Computed values

DFT-r2SCAN predicts that meisserite (Na₅UO₂(HSO₄)(SO₄)₃·H₂O) has a stiffness coefficient c24 of 7.8 GPa, a stiffness coefficient c25 of 1.2 GPa, a stiffness coefficient c26 of 5.7 GPa, a stiffness coefficient c34 of 0.0 GPa, a stiffness coefficient c35 of -10.7 GPa and a stiffness coefficient c36 of 2.0 GPa.
DFT-r2SCAN predicts that tetragonal MgFe₂Pd₉ in P4/mmm, No. 123 has a stiffness coefficient c11 of 214 GPa, a stiffness coefficient c12 of 143 GPa, a stiffness coefficient c13 of 146 GPa, a stiffness coefficient c33 of 215 GPa, a stiffness coefficient c44 of 85.7 GPa and a stiffness coefficient c66 of 85.4 GPa.
DFT-r2SCAN gives monoclinic La(SH)₂Br in P2₁/m, No. 11 a stiffness coefficient c11 of 40.1 GPa, a stiffness coefficient c12 of 28.7 GPa, a stiffness coefficient c13 of 13.8 GPa, a stiffness coefficient c22 of 61.7 GPa, a stiffness coefficient c23 of 28.8 GPa and a stiffness coefficient c33 of 48.0 GPa.
DFT-r2SCAN predicts that hexagonal Mg₁₅Mn in P-6m2, No. 187 has a stiffness coefficient c11 of 73.3 GPa, a stiffness coefficient c12 of 29.9 GPa, a stiffness coefficient c13 of 19.4 GPa, a stiffness coefficient c33 of 82.4 GPa and a stiffness coefficient c44 of 25.7 GPa.
r2SCAN+rVV10 gives C8H12Cu2O8P2 in P21/c a stiffness coefficient c44 of 12.1 GPa, a stiffness coefficient c55 of 22.7 GPa, a stiffness coefficient c66 of 7.0 GPa, a stiffness coefficient c15 of -24.9 GPa, a stiffness coefficient c25 of 0.2 GPa and a stiffness coefficient c35 of 2.7 GPa.
r2SCAN+U+rVV10 gives monoclinic Ni(SO₄)₂ in C2/m, No. 12 a stiffness coefficient c44 of 8.4 GPa, a stiffness coefficient c55 of 18.0 GPa, a stiffness coefficient c66 of 8.6 GPa, a stiffness coefficient c15 of -2.0 GPa, a stiffness coefficient c25 of -1.6 GPa and a stiffness coefficient c35 of -10.6 GPa.
DFT-r2SCAN gives Sc2Pd5Au in Pbam a stiffness coefficient c11 of 270 GPa, a stiffness coefficient c12 of 88.9 GPa, a stiffness coefficient c13 of 124 GPa, a stiffness coefficient c22 of 271 GPa, a stiffness coefficient c23 of 124 GPa and a stiffness coefficient c33 of 234 GPa.
r2SCAN+rVV10 predicts that monoclinic CsCr₅Te₈ in C2/m, No. 12 has a stiffness coefficient c11 of 66.4 GPa, a stiffness coefficient c12 of 24.4 GPa, a stiffness coefficient c13 of 28.1 GPa, a stiffness coefficient c22 of 82.5 GPa, a stiffness coefficient c23 of 28.9 GPa and a stiffness coefficient c33 of 62.9 GPa.
DFT-r2SCAN gives double perovskite Ca₂LaRuO₆ a stiffness coefficient c46 of 4.4 GPa.
r2SCAN+rVV10 gives AuSeO3 in P-1 a stiffness coefficient c11 of 79.3 GPa, a stiffness coefficient c12 of 29.5 GPa, a stiffness coefficient c13 of 39.0 GPa, a stiffness coefficient c22 of 39.0 GPa, a stiffness coefficient c23 of 17.2 GPa and a stiffness coefficient c33 of 42.7 GPa.
r2SCAN+rVV10 predicts that monoclinic C₁₄H₉BrN₂ in P2₁, No. 4 has a stiffness coefficient c44 of 7.1 GPa, a stiffness coefficient c55 of 7.2 GPa, a stiffness coefficient c66 of 16.3 GPa, a stiffness coefficient c15 of 0.2 GPa, a stiffness coefficient c25 of 4.6 GPa and a stiffness coefficient c35 of -5.7 GPa.
r2SCAN+rVV10 predicts that Y6AuTe3Se2 in C2/m has a stiffness coefficient c11 of 118 GPa, a stiffness coefficient c12 of 34.2 GPa, a stiffness coefficient c13 of 47.5 GPa, a stiffness coefficient c22 of 117 GPa, a stiffness coefficient c23 of 47.0 GPa and a stiffness coefficient c33 of 102 GPa.
r2SCAN+U gives rhombohedral CrSb₃(PO₄)₆ in R3, No. 146 a stiffness coefficient c11 of 139 GPa, a stiffness coefficient c12 of 19.9 GPa, a stiffness coefficient c13 of 54.2 GPa, a stiffness coefficient c33 of 119 GPa, a stiffness coefficient c44 of 60.4 GPa and a stiffness coefficient c14 of -9.6 GPa.
DFT-r2SCAN predicts that hexagonal YNi₃Sn₂ in P-62m, No. 189 has a stiffness coefficient c11 of 163 GPa, a stiffness coefficient c12 of 99.8 GPa, a stiffness coefficient c13 of 84.5 GPa, a stiffness coefficient c33 of 187 GPa and a stiffness coefficient c44 of 45.8 GPa.
DFT-r2SCAN gives orthorhombic Li₂CdSiO₄ in Pnma, No. 62 a stiffness coefficient c44 of 48.9 GPa, a stiffness coefficient c55 of 37.6 GPa and a stiffness coefficient c66 of 47.3 GPa.
DFT-r2SCAN predicts that trigonal ScZrCSe in P-3m1, No. 164 has a stiffness coefficient c11 of 270 GPa, a stiffness coefficient c12 of 72.3 GPa, a stiffness coefficient c13 of 75.0 GPa, a stiffness coefficient c33 of 274 GPa, a stiffness coefficient c44 of 103 GPa and a stiffness coefficient c14 of 5.2 GPa.
DFT-r2SCAN predicts that orthorhombic CaPtGa in Pnma, No. 62 has a stiffness coefficient c44 of 45.3 GPa, a stiffness coefficient c55 of 29.4 GPa and a stiffness coefficient c66 of 15.4 GPa.
DFT-r2SCAN gives tetragonal Mg₃CrAu₁₂ in P4/mmm, No. 123 a stiffness coefficient c11 of 154 GPa, a stiffness coefficient c12 of 118 GPa, a stiffness coefficient c13 of 116 GPa, a stiffness coefficient c33 of 155 GPa, a stiffness coefficient c44 of 34.0 GPa and a stiffness coefficient c66 of 35.6 GPa.
DFT-r2SCAN gives Ti4MnFe in P4/mmm a stiffness coefficient c11 of 270 GPa, a stiffness coefficient c12 of 56.1 GPa, a stiffness coefficient c13 of 76.2 GPa, a stiffness coefficient c33 of 207 GPa, a stiffness coefficient c44 of 58.4 GPa and a stiffness coefficient c66 of 50.8 GPa.
r2SCAN+rVV10 gives BaNpS3 in Pnma a stiffness coefficient c44 of 24.1 GPa, a stiffness coefficient c55 of 34.8 GPa and a stiffness coefficient c66 of 29.0 GPa.
DFT-r2SCAN gives monoclinic Bi₃In₅S₁₂ in C2/m, No. 12 a stiffness coefficient c44 of 27.0 GPa, a stiffness coefficient c55 of 24.7 GPa, a stiffness coefficient c66 of 15.8 GPa, a stiffness coefficient c15 of -10.2 GPa, a stiffness coefficient c25 of -2.0 GPa and a stiffness coefficient c35 of 2.2 GPa.
DFT-r2SCAN gives orthorhombic YZrZn₄ in Pmmm, No. 47 a stiffness coefficient c44 of 70.7 GPa, a stiffness coefficient c55 of 58.7 GPa and a stiffness coefficient c66 of 59.6 GPa.
DFT-r2SCAN gives orthorhombic La₂AgGa₃ in Fmmm, No. 69 a stiffness coefficient c44 of 49.4 GPa, a stiffness coefficient c55 of 30.4 GPa and a stiffness coefficient c66 of 31.3 GPa.
DFT-r2SCAN predicts that hexagonal Nb₄AuSnC₂ in P-6m2, No. 187 has a stiffness coefficient c11 of 300 GPa, a stiffness coefficient c12 of 116 GPa, a stiffness coefficient c13 of 144 GPa, a stiffness coefficient c33 of 299 GPa and a stiffness coefficient c44 of 89.4 GPa.
DFT-r2SCAN predicts that monoclinic TaPd₄In in C2/m, No. 12 has a stiffness coefficient c46 of -17.1 GPa.
r2SCAN+rVV10 gives triclinic C₈H₁₆CuN₈Pt in P-1, No. 2 a stiffness coefficient c44 of 10.4 GPa, a stiffness coefficient c55 of 9.3 GPa, a stiffness coefficient c66 of 8.2 GPa, a stiffness coefficient c14 of 0.9 GPa, a stiffness coefficient c15 of 2.0 GPa and a stiffness coefficient c16 of -3.1 GPa.
r2SCAN+rVV10 gives triclinic C₁₆H₁₁ClOSe in P-1, No. 2 a stiffness coefficient c24 of 1.3 GPa, a stiffness coefficient c25 of 0.0 GPa, a stiffness coefficient c26 of -2.6 GPa, a stiffness coefficient c34 of 0.3 GPa, a stiffness coefficient c35 of 4.0 GPa and a stiffness coefficient c36 of 2.1 GPa.
DFT-r2SCAN gives triclinic Zr₂ON₂ in P1, No. 1 a stiffness coefficient c44 of 102 GPa, a stiffness coefficient c55 of 96.9 GPa, a stiffness coefficient c66 of 98.0 GPa, a stiffness coefficient c14 of 1.4 GPa, a stiffness coefficient c15 of -0.2 GPa and a stiffness coefficient c16 of -0.9 GPa.
DFT-r2SCAN gives hexagonal CaYAl in P6₃/mmc, No. 194 a stiffness coefficient c11 of 98.1 GPa, a stiffness coefficient c12 of 34.1 GPa, a stiffness coefficient c13 of 16.6 GPa, a stiffness coefficient c33 of 80.1 GPa and a stiffness coefficient c44 of 35.9 GPa.
DFT-r2SCAN predicts that tetragonal V₄WCr₅ in P4/mmm, No. 123 has a stiffness coefficient c11 of 339 GPa, a stiffness coefficient c12 of 78.3 GPa, a stiffness coefficient c13 of 79.7 GPa, a stiffness coefficient c33 of 308 GPa, a stiffness coefficient c44 of 49.9 GPa and a stiffness coefficient c66 of 61.2 GPa.
r2SCAN+U predicts that tetragonal Ca₂NiF₆ in P4₂/mnm, No. 136 has a stiffness coefficient c11 of 101 GPa, a stiffness coefficient c12 of 79.8 GPa, a stiffness coefficient c13 of 65.3 GPa, a stiffness coefficient c33 of 159 GPa, a stiffness coefficient c44 of 23.8 GPa and a stiffness coefficient c66 of 77.3 GPa.
DFT-r2SCAN gives orthorhombic Hf₄IrGa₃ in Pmm2, No. 25 a stiffness coefficient c11 of 185 GPa, a stiffness coefficient c12 of 147 GPa, a stiffness coefficient c13 of 84.3 GPa, a stiffness coefficient c22 of 204 GPa, a stiffness coefficient c23 of 91.1 GPa and a stiffness coefficient c33 of 287 GPa.